Simulation summary

rev-vdW-DF2 predicts that SiH3N(CH3)2 adsorbed on the Si-terminated (110) face of Mo3Si after preadsorption of 3.0 CO species per nm² (1.35 nm² cell) has a longest Si-H bond length in the adsorbate of 1.72 Å.